formula	space group	theory	mean Fermi velocity [10⁵ m/s]	Poisson's ratio (Hill average)	longitudinal speed of sound in a polycrystal [km/s]	transverse speed of sound in a polycrystal [km/s]	elastic Debye temperature [K]
WCo₂Pt	P4/mmm	DFT-r2SCAN	2.281	0.291	5.552	3.013	429.2